{"compound": "L12 AuPd3", "space_group": "Pm-3m, no. 221", "method": "rev-vdW-DF2", "alloy formation energy referenced to the Fm-3m phases of palladium and gold [meV/atom]": -56.08}
{"compound": "L10 PdAu", "space_group": "P4/mmm", "method": "PBE", "remark": "doubtful: it includes the strain energy of another functional's geometry", "alloy formation energy referenced to the Fm-3m phases of palladium and gold [meV/atom]": -81.85}